DFT results

crystal  space group  system  theory  remark  change in rigid work of separation per Cu atom relative to the pure crystal [eV]  σ_max of the rigid traction–separation curve (estimated at the r²SCAN peak position) [GPa]  relative change in peak traction compared with the pure crystal, estimated at the r2SCAN peak opening [%]
cubic CoSi2  Fm-3m, no. 225  brittle cleavage along a (111) sheet of Cu solutes occupying Co lattice sites, fluorite-type structure, 2.05 Cu per nm² (1 per 4 primitive surface cells), charge-neutral cell, cleaved between atomic planes 1.53 Å apart, Si-terminated on both sides  r²SCAN+rVV10 on r²SCAN geometries  not checked against measurements  -0.47  30.9  -3.0